Task: estimate the HSE06 result for BaO5PdPr2 (P4/mbm) (remark: 4f levels left out).
Answer: calculated bandgap 4.1 eV

Q: What does r²SCANh give for GaO3Si (C2/c)?
A: The calculated bandgap is 5.4 eV.

Q: What does HSE06 give for In2SeTe2 (Cc)?
A: The calculated bandgap is 1.8 eV.

Task: estimate the HSE06+D3 result for In4Se (I4/m).
Answer: calculated bandgap 0.0 eV